When Cu_{i}–C_{Si} in diamond cubic Si (total spin moment of 0 μB in the +1 charge state and 1 μB in the 0 charge state) is calculated with HISS (remark: one charge is never the lowest (negative U); the pair isn't bound at some charges; such values missed their lab check), the energy released on relaxing charge state +1 from the equilibrium geometry of charge state 0 to its own is 0.03 eV, the Huang-Rhys parameter for charge state +1, from the relaxed geometry of charge state 0 is 0.86, the effective vibrational energy ħΩ of the charge +1 state along the +1/0 configuration coordinate is 35 meV, the energy released on relaxing charge state 0 from the equilibrium geometry of charge state +1 to its own is 0.03 eV, the Huang-Rhys parameter for charge state 0, from the relaxed geometry of charge state +1 is 0.78 and the effective vibrational energy ħΩ of the charge 0 state along the +1/0 configuration coordinate is 32 meV. We ran optB88-vdW//rev-vdW-DF2 on the reaction Ru(CH2CHCHCH2)(CO)3(g) + H2(g) → Ru(s) + 2 C2H4(g) + 3 CO(g) (remark: this method missed its lab check, putting depositions too far uphill) and found that its electronic reaction energy ΔEr is 2.61 eV, its ΔG_rxn (200 °C, each gas at 1 bar) is 0.27 eV, its ΔG_rxn (300 °C, each gas at 1 bar) is -0.20 eV and its ΔG_rxn (400 °C, each gas at 1 bar) is -0.65 eV.